Computed values

beta-Si₃N₄ (P6₃/m), Ge at the Si position complexed with a Si vacancy, charge -1, spin 1/2, about C1 symmetry, nucleus: N with 2 Si at 1.63 Å, 3.17 Å from the atom with the most spin; HSE06; principal ¹⁴N hyperfine value (smallest in size) 4.92 MHz; principal ¹⁴N hyperfine value (middle in size) 4.99 MHz; principal ¹⁴N hyperfine value (largest in size) 9.10 MHz; core-polarization part of the isotropic ¹⁴N hyperfine coupling -1.19 MHz
AlN, O at the N position complexed with an Al vacancy, charge -1, spin 1/2, about C1 symmetry, nucleus: N with 4 Al at 1.89 to 1.90 Å, 2.9 Å from the atom with the most spin; HSE06; principal ¹⁴N hyperfine value (smallest in size) 1.26 MHz; principal ¹⁴N hyperfine value (middle in size) 1.26 MHz; principal ¹⁴N hyperfine value (largest in size) 8.37 MHz; core-polarization part of the isotropic ¹⁴N hyperfine coupling -2.21 MHz